First-principles data

coesite (SiO2) [C2/c], Zn substituting for Si (site 1 of 2), 1 in 8; LDA (remark: doubtful: it includes the strain energy of another functional's geometry); energy of substitution: 9.25 eV